Calculations on the Wulff shape of antipolar orthorhombic (Pbca) Hf0.5Zr0.5O2 (long axis a, with water at a chemical potential of -1.0 eV from a free molecule's energy at 0 K, built from the faces (001), (010), (011), (100), (201), (210), (211)) with r2SCAN+rVV10 (remark: not checked against measurements) yield an area share of the (210) faces of 0.0 %.